DFT results

formula & symmetry & case & functional & remark & result \\
\hline
γ-triphosphorus pentanitride & - & (100) facet, film thickness 6.5 Å & LAK & doubtful: it includes the strain energy of another functional's geometry & E_surf 3.80 J m⁻² \\
CuO (cupric oxide) & P42/mmc & N dopant on an O site (N_{O}), 25% N doping & r2SCAN+D3(BJ) & - & electronic density of states near the Fermi level (within about 0.4 eV) 0.441 states/eV per atom \\
SSe7Sn4 & P1 & - & r²SCAN & - & harmonic average of the effective mass of holes over crystal directions 0.521 m_e; alloy formation enthalpy from the I-42d parent compounds SnS2 and SnSe2 1.212 meV per atom \\
AsIRh & P3m1 & - & LDA & - & electronic density of states near the Fermi level (within about 0.2 eV) 0.481 states/eV per atom; mean carrier speed at the Fermi energy 5.140 10⁵ m/s \\